Ba2YTaO6 (Fm-3m), (110) surface, 6.0 Å film by DFT (PBEsol) => E_vac − E_VBM 5.05 eV
Na2LiGaAs2 (Cmce), (110) surface, 13.9 Å film by PBE0@PBE => calculated electronic band gap 1.96 eV
stolzite (WPbO4), (001) surface, 9.2 Å thick film by DFT (PBEsol) => E_vac − E_VBM 7.27 eV
tetragonal MoGe2, (101) surface, 6.2 Å thick film by DFT (r2SCAN) => DOS within ~0.2 eV of EF 0.731 states/eV per atom
Al4Te2SeS (Pm, monoclinic), As on the S site (AsS), 1 in every 4 substituted by HSE06@PBE => calculated widest band gap in the vicinity of the Fermi level 1.284 eV, calculated HOMO-LUMO gap 0.531 eV, total magnetization of the cell 0.999 Bohr magnetons, maximum spin magnetic moment on a single atom 0.211 Bohr magnetons
Zn2MgO3 (Imm2, orthorhombic), Mn on the Zn site (MnZn), 10% Mn substitution by DFT (r2SCAN) => total magnetization of the cell 5 Bohr magnetons, maximum spin magnetic moment on a single atom 4.409 Bohr magnetons
NbLaO4 (I4_1/a, tetragonal), (001) surface, 5.9 Å thick film by DFT (PBE) => E_vac − E_VBM 6.82 eV
ZnTe (F-43m, cubic), (110) surface, 8.7 Å thick film by hybrid DFT (HSE06) => calculated direct gap Eg,dir 2.602 eV [expt.: bulk ZnTe (zincblende, F-43m): band gap = 2.3 eV]
BaSi2 (P6/mmm, hexagonal), (11-20) surface, 6.1 Å thick film by DFT-LDA => work function φ 3.49 eV
Hg3Cd3Se2STe3 (Cm, monoclinic) by DFT (PBE) => mixing energy relative to CdHgSeTe and CdHgSTe in the R3m structure -0.560 meV/atom
AlGaInAs3 (P3m1, trigonal), (11-20) surface, 8.2 Å thick film by DFT (r2SCAN) => γ_surf 0.65 J m-2
SnBi2GeO7 (Imma, orthorhombic) by rSCAN => effective mass of electrons 0.42 m0
MoAs2 (C2/m, monoclinic), (100) surface, 11.9 Å thick film by DFT (PBEsol) => γ_surf 1.35 J m-2
AlNi2Y2 (Immm, orthorhombic), (100) surface, 8.3 Å thick film by AM05 => γ_surf 1.68 J m-2
Hg3Pd7Ba2O14 (C2/m, monoclinic), neutral B at an interstitial site (B_i), 26 atoms per supercell by DFT (PBEsol) => DOS within ~0.4 eV of EF 0.288 states/eV per atom
Al2Zn3S6 (R3, rhombohedral), P on the S site (PS) (site 4 of 4), 16.7% P substitution by DFT (PBEsol) => calculated widest band gap in the vicinity of the Fermi level 2.601 eV, calculated HOMO-LUMO gap 0.000 eV